{"formula": "4H-silicon carbide", "case": "nearest-neighbor Al_Si–Si_C pair, 4H polytype, charge 0, spin 1/2, on the quasi-cubic site of C and the quasi-cubic site of Si, about C3v symmetry, nucleus: C with 4 Si at 1.92 to 1.93 Å, 4.9 Å from the atom with the most spin", "xc": "hybrid DFT (HSE06)", "isotropic ¹³C hyperfine coupling a [MHz]": 11.8, "axial ¹³C hyperfine coupling b (A∥ = a + 2b) [MHz]": 0.22, "net spin on the atom (in its Voronoi cell) [electrons]": 0.002, "net s spin on the atom (in its PAW sphere) [electrons]": 0.002}